First-principles data

formula & system & theory & remark & result \\
\hline
reaction MoCp2* + H* → Mo(Cp)* + CpH* on Mo(110) & - & r2SCAN+rVV10//rev-vdW-DF2 & this method puts whole depositions too far uphill & ΔE of reaction with adsorbates at infinite separation 0.64 eV \\
bond scission of adsorbed CH$_{2}$CO that gives CH$_{2}$C* and O* on rhodium (111) & - & rev-vdW-DF2 & not checked against measurements & ΔE of reaction with adsorbates at infinite separation -0.28 eV \\
OH-terminated amorphous SiO$_{2}$ (4.1 OH nm⁻²) & reaction [C2H3O2]* + Mo(PhEt)2 → [C2H3O2]Mo(PhEt)* + PhEt (Mo(PhEt)2 = bis(ethylbenzene)molybdenum) at a full inhibitor layer of acetic acid (bound by AcOH + OH* → C2H3O2* + H2O; 3.4 per nm²), 1.45 nm² periodic slab model & optB88-vdW//r2SCAN+rVV10 & not checked against measurements; one patch of a glass that a learned potential made; the slab has a lower form & reaction energy to the adsorbed products, relative to the separated reactants -0.01 eV \\
fragmentation of adsorbed CH$_{3}$C(CH)CH into CH$_{3}$CCH and CH adspecies on Si-terminated Mo$_{3}$Si(110) & - & RPBE//rev-vdW-DF2 & not checked against measurements & ΔE of reaction with adsorbates at infinite separation 0.82 eV \\
reaction CH$_{2}$CHCHCH* + O* → CHCHCHCH* + OH* on the Ru(0001) surface & - & r2SCAN+rVV10//rev-vdW-DF2 & not checked against measurements & ΔE of reaction with adsorbates at infinite separation 0.29 eV \\
2×1-reconstructed Si(001), otherwise H-terminated & reaction PH2* + H* → PH* + H2(g) (elimination from an adsorbed fragment; the group's H leaves with the other site's H, and its P atom bonds to that site) at the two atoms of one dimer (Si-PH2 and Si-H), 2.36 nm² simulation cell & rev-vdW-DF2//r2SCAN+rVV10 & not checked against measurements & energy change of reaction, final state = separated products 1.07 eV; reaction energy to the adsorbed products, before desorption 1.00 eV; desorption energy of the gas-phase product 0.07 eV \\
bond scission of adsorbed CH$_{2}$CO that gives CH$_{2}$C* and O* on iridium (211) & - & rev-vdW-DF2 & not checked against measurements & ΔE of reaction with adsorbates at infinite separation -0.51 eV \\
clean p(2×2)-reconstructed Ge(100) surface with asymmetric dimers & reaction B2H6 → B2H5* + H*, 1.28 nm² periodic slab model & HSE06-D3(BJ)//r2SCAN+rVV10 & not checked against measurements; other bonds change too & reaction energy to the adsorbed products, relative to the separated reactants -1.31 eV \\
bond scission of adsorbed CHC(O)CF(O)O that gives CHC(O)CFO* and O* on copper (111) & - & RPBE//rev-vdW-DF2 & not checked against measurements & ΔE of reaction with adsorbates at infinite separation -0.87 eV \\
W(110) (clean surface) & reaction [C2H5O]* + HfCl4 → Cl* + [C2H5O]HfCl3 at a full inhibitor layer of ethanol (bound by EtOH → C2H5O* + ½ H2; 6.7 per nm²), less one molecule per cell,, 1.48 nm² periodic slab model & r2SCAN+rVV10 & not checked against measurements; the reference layer relaxed to a lower form & reaction energy to the adsorbed products, relative to the separated reactants -1.13 eV \\